At the DFT-HSE06 level, a neutral Se vacancy (VSe) (site 2 of 6) in Bi1 K1 P2 Se6 (P2₁, #4) (40-atom cell) shows a calculated widest band gap in the vicinity of the Fermi level of 2.228 eV and a calculated HOMO-LUMO gap of 2.228 eV.
According to DFT-r2SCAN, Ca2 Cu4 Ge3 Zn1 (P4̄m2, #115) has a DOS within ~0.4 eV of EF of 0.373 states/eV per atom.
At the r²SCAN+D4 level, zinc-site boron in wurtzite-derived zinc silicon nitride (sublattice concentration 1/8) shows a total magnetic moment per cell of 1 μ_B and a maximum atom-resolved spin moment of 0.088 μ_B.
According to HISS, Fe1 Sc2 Si2(0 1 0) (C2/m, #12) (3.9 Å film) has a DOS within ~0.2 eV of EF of 0.515 states/eV per atom.
According to HSE12s, F6 Ga1 Nb1 (P312, #149) has a calculated widest band gap in the vicinity of the Fermi level of 4.913 eV and a calculated HOMO-LUMO gap of 4.913 eV.
At the DFT-PBEsol level, Cu2 In2 S1 Se5 Sr2 (Cm, #8) shows an atomic volume of 22.5 A^3/atom.
According to MS-B86bl, Ba3 Cl2 Sn1(0 0 1) (Immm, #71) (13.7 Å film) has a VBM depth below vacuum of 1.42 eV.
At the DFT-PBEsol level, In2 La1 Rh1(0 0 1) (Cmcm, #63) (15.8 Å film) shows an E_vac − EF of 3.98 eV.